We ran PBEsol ΔSCF on r2SCAN+rVV10 geometries on a surface Cu atom (bonded to 9 Cu, and to Ru of the adsorbate; level with the adsorbate-free surface's top heavy atom) beside reacted tricarbonyl(1,3-cyclohexadiene)ruthenium (split into C8H8O2Ru (on Cu) and CO (on Cu)) on bare Cu(111) (coverage 1.14 per nm²) (remark: its lab check passed, but had no case like this; other products may be lower) and found that its binding energy of the Cu 2p3/2 photoemission line (zero at the Fermi level, calibrated using one measured line) is 932.64 eV and its ΔBE(Cu 2p3/2) vs. the substrate peak is -0.17 eV.